First-principles data

Formula & Symmetry & Case & Functional & Energy of substitution [eV] \\
\hline
Ni3Al5 & C2/m & Al-site Cd (next to 7 Al and 5 Ni), 1 in 20 & DFT-PBEsol & 1.08 \\